DFT results

r2SCAN meta-GGA predicts that tetragonal Ti5MoGa2 in P-4m2, no. 115 has a magnetization M of 0.27 μB per atom.